1. lithium aluminum oxide [#160]: DFT-r2SCAN mean electronic dielectric constant ε∞ 2.865, zero-frequency electronic refractive index (directional average) 1.693, birefringence (ne − no) -0.047; vs measured: LiAlO2 (phase not stated): refractive index 1.624 (at 589 nm, in the basal plane)
2. CdHg2SeO6 [#2], (001) surface plane, 13.9 Å film: DFT-HSE06 IP 8.32 eV
3. Ti4N2PSb [#187], neutral Ti antisite on the Sb site (TiSb), 32-atom cell: DFT (LDA) average DOS within approximately ±0.4 eV of the Fermi level 0.585 states/eV per atom
4. Ti2Ag [I4/mmm], Y substituting for Ag, 1 in 9: DFT-PBEsol average DOS within approximately ±0.4 eV of the Fermi level 0.944 states/eV per atom
5. PbRu2ZrO6 [#146]: vdW-DF2 average DOS within approximately ±0.4 eV of the Fermi level 0.575 states/eV per atom, DOS spin polarization near EF -43.55 %, maximum site-projected spin moment 0.744 μB
6. Ba3SiCl2 [Immm], neutral Si vacancy, 30-atom cell: DFT-PBEsol calculated electronic gap between occupied and empty levels 0.000 eV
7. HfTi2Se [#63]: MACE-MPA-0 (machine-learned potential) (remark: without LO-TO splitting) highest phonon wavenumber at q = 0 (without LO–TO splitting) 236 cm-1
8. Nb3MoAl2C2 [#156], Ta incorporated on the Nb sublattice (TaNb) (site 1 of 3), 1 in 12: WC average DOS within approximately ±0.4 eV of the Fermi level 0.395 states/eV per atom
9. ordered In0.25Ga0.75Se [#8]: HISS calculated electronic band gap 2.01 eV
10. Sc2CuSi3 [#69], Ti incorporated on the Sc sublattice (TiSc) (next to 2 Cu and 10 Si), 1 in 12: DFT-r2SCAN a-axis length 7.396 Å, cell length b 7.791 Å, unit-cell edge length c 13.53 Å, avg. dopant–NN distance (12 neighbors) 2.895 Å, relative change in volume per atom -1.145 %
11. wurtzite-stannite Ag2ZnGeS4: DFT-r2SCAN a-axis length 7.451 Å, cell length b 7.088 Å, unit-cell edge length c 6.503 Å
12. MgCd3HgTe5 [#8], (010) surface plane, 9.2 Å film: DFT-r2SCAN mean nearest-neighbour distance 2.778 Å, slab thickness between the outermost nuclei 7.531 Å, smallest interatomic separation 2.744 Å